Formula  System  Theory  Emission bandwidth at 300 K for hole capture by a center of charge 0 [eV]
beta-MgMoO4  Fe-on-Mg substitution (Fe_Mg), 4i site at (0.2, 0, 0.36)  r²SCAN with HSE06 band edges  0.58